{"formula": "amorphous InGaZnO4 (cooled at 3 K/ps)", "case": "Zn atom (bonded to 4 O; 3.19 Å from the defect) at interstitial H (charge +1; as a hydroxyl; nearest metals Ga at 2.3 Å, In at 2.5 Å, In at 2.8 Å, In at 3.1 Å and Zn at 3.2 Å)", "xc": "HSE06 on r2SCAN geometries", "remark": "such values missed their lab check; a learned potential made the glass", "quadrupole coupling C_Q of ⁶⁷Zn [MHz]": -32.5}
{"formula": "amorphous SiO2 with 4.1 OH/nm²", "case": "pentakis(dimethylamido)tantalum adsorbed on a full inhibitor layer of (dimethylamino)trimethylsilane (bound by SiMe3(NMe2) + H* → SiC3H9* + C2H7N; 2.8 per nm²), less one molecule per cell,, 1.45 nm² slab cell, gas phase at 10 Pa", "xc": "transition-state theory on optB88-vdW//r2SCAN+rVV10", "remark": "not checked against measurements; one patch of a glass that a learned potential made; the slab has a lower form; with estimated vibrations", "log10 of the equilibrium fractional coverage by the intact molecule, ignoring reactions (250 °C)": -7.0}
{"formula": "chlorinated monoclinic HfO2(-111) surface at a Cl coverage of 9.2 nm⁻²", "case": "ligand transfer Cl* + HCOOH → HCOO* + HCl, which hands HCOO to a top Hf atom (originally bonded to 4 O and 3 Cl), 1.31 nm² surface cell", "xc": "ωB97M-V//r2SCAN+rVV10", "remark": "r2SCAN+rVV10 missed its lab check on barriers; a lower path may exist; includes a rearrangement after desorption; includes the strain of a crowded layer", "overall barrier (largest rise from any state to a later one, desorption included) [eV]": 1.39}
{"formula": "H at the (20-21)[1-210] symmetric tilt grain boundary in hcp Ru", "case": "substituting for Ru 0.8 Å from the boundary plane, one solute atom per 0.72 nm²", "xc": "r2SCAN", "remark": "this method missed its lab check; the solute relaxes over 1 Å off that site", "segregation energy from an interstitial site in bulk Ru (negative if bound) [eV]": 1.34}